Calculations on a (010) slab of PbIn (film thickness ~10 Å, {110}-oriented with respect to the parent cubic axes, Tl in place of the outermost In) with LDA yield a computed band gap of 0.00 eV.